Calculations on adsorbed Ag cluster of size n = 5 on Si(111) whose top Si atoms each carry one H (unreacted with the surface) with r²SCAN+rVV10 (remark: this method missed its lab check; the flat form isn't level) yield an energy of the heaped or upright form less the flat-lying form of 0.03 eV.
With RPBE, we obtain for a 2-atom W cluster on TiN(111) terminated by a complete NH layer at the positions of the next N layer (unreacted with the surface) (remark: the same calculation in r2SCAN+rVV10 missed its lab check; rests on an intact structure that is metastable against reacting with the surface; an idealized termination) an energy of the heaped or upright form less the flat-lying form of 0.84 eV.